First-principles data

Compound, Symmetry, System, Functional, Remark, γ_surf [J/m²]
Cr3Pd2, I4/mmm, "(110) surface, 5.9 Å film", r²SCAN+SOC, doubtful, 2.0
calcium zirconium phosphide (CaZrP), P4/nmm, "(100) face, 18.5 Å thick layer", DFT (LDA), doubtful: it includes the strain energy of another functional's geometry, 1.4
La2AsSe(110), P4/mmm, 9.1 Å thick layer, PET-MAD-S 1.6 (machine-learned potential), -, 0.6
Mo-Pd compound MoPd3, R-3m, "(11-20) face, 6.9 Å thick layer", DFT-HSE06, doubtful: it includes the strain energy of another functional's geometry, 1.9
MgSbSe2Br(110), C2/m, 11.3 Å thick layer, DFT (LDA), doubtful: it includes the strain energy of another functional's geometry, 0.4
Ca-Ag-Zn compound CaAg2Zn2, I4/mmm, "(100) face, 6.3 Å thick layer", DFT (LDA), doubtful: it includes the strain energy of another functional's geometry, 1.0
α-WO3(101), P4/ncc, 11.0 Å thick layer, DFT (LDA), doubtful: it includes the strain energy of another functional's geometry, 2.5
Hf-Ti-Ta-Pd compound HfTiTaPd, P4mm, "(110) face, 9.1 Å thick layer", r²SCAN+SOC, doubtful: it includes the strain energy of another functional's geometry, 2.1